Computed values

The reaction O-[C5H15N2Si]* + MoCl5 → O-MoCl4* + [C5H15N2Si]Cl at a full inhibitor layer of tris(dimethylamino)(methyl)silane (bound by SiMe(NMe2)3 + H* → SiC5H15N2* + C2H7N; 1.4 per nm²), less one molecule per cell, on OH-terminated amorphous SiO2 (4.1 OH nm⁻²) (slab cell with a surface area of 1.45 nm²) was studied in r2SCAN+rVV10 (remark: one patch of a glass that a learned potential made; the slab has a lower form), where its net Bader charge of the reacting O atom at the TS equals -1.52 e, its net Bader charge of the reacting Si atom at the TS equals 2.97 e, its net Bader charge of the reacting Mo atom at the TS equals 2.12 e and its net Bader charge of the reacting Cl atom at the TS equals -0.55 e.